monoclinic MgVAsO6 (space group Cm, No. 8), at p = 4.5 GPa by r²SCAN (remark: doubtful) => mean electron mass 3.89 electron masses
hexagonal TiSiC2 (space group P63mc, No. 186), +1.5% (0001) biaxial strain by PBE => mean electron mass 0.40 electron masses
tetragonal Li2PtF6 (space group P42/mnm, No. 136), +3% (001) biaxial strain by PBEsol (remark: doubtful) => mean electron mass 2.40 electron masses
monoclinic ZnInGaTe4 (space group C2, No. 5) by r²SCAN (remark: doubtful) => mean electron mass 0.14 electron masses
monoclinic ordered In0.75Ga0.25P (space group Cm, No. 8), -1.5% (001) biaxial strain by LDA (remark: doubtful: the gap is so narrow that the bands may be inverted) => mean electron mass 0.04 electron masses
monoclinic ZnHfTa2O8 (space group P2, No. 3) by PBE => mean electron mass 1.46 electron masses
trigonal ordered Ge0.25Si0.75C (space group P3m1, No. 156), at p = 20 GPa by GFN1-xTB (tight binding) => mean electron mass 0.49 electron masses
trigonal ordered AuCl0.5Br0.5 (space group P3m1, No. 156) by r²SCAN (remark: doubtful: the gap is so narrow that the bands may be inverted) => mean electron mass 0.13 electron masses
rhombohedral ZnGeTi2O6 (space group R3, No. 146), -2% (0001) biaxial strain by r²SCAN => mean electron mass 1.79 electron masses
monoclinic CaGa4O7 (space group C2/c, No. 15), -2% (001) biaxial strain by PBE+D3 => mean electron mass 0.36 electron masses
orthorhombic Cd2SeSO8 (space group Amm2, No. 38) by PBEsol+U => mean electron mass 0.39 electron masses
LaScS3 (space group Pnma), -2.25% biaxial strain in the (010) plane, other dimensions held by PBE => mean electron mass 0.51 electron masses
orthorhombic Sn2SiGeO8 (space group Immm, No. 71) by PBE => mean electron mass 0.23 electron masses
LaCuOSe (space group P4/nmm), -1.5% biaxial strain in the (110) plane by r2SCAN+D3(BJ) => mean electron mass 0.53 electron masses
cubic Na3AsS4 (space group P-43m, No. 215) by PBEsol (remark: doubtful) => mean electron mass 1.59 electron masses
YSc2In2N5 (space group P1) by PBEsol => mean electron mass 0.47 electron masses